At the r²SCAN level, lanthanum stannate (P-1, no. 2) shows a magnetic moment of 0.00 μB/atom.

At the r²SCAN level, Zr3Si2 (P4/mbm, no. 127) shows a magnetic moment of 0.00 μB/atom.

At the r²SCAN level, Ba24Sr7PbO32 (R3m, no. 160) shows a magnetic moment of 0.00 μB/atom.

At the r²SCAN level, ordered AgGa0.5Al0.5O2 (P-3m1, no. 164) shows a magnetic moment of 0.00 μB/atom.